DFT results

RbNa2As (Pmmn) was studied in PET-MAD-S 1.6 (machine-learned potential) (remark: doubtful: it relaxed to a cell whose proportions differ from the given one's by over 8%), where its Debye temperature ΘD from the average sound velocity equals 188.9 K. AlPtPd2 (C2/m) was studied in r²SCAN, where its Debye temperature ΘD from the average sound velocity equals 317.9 K.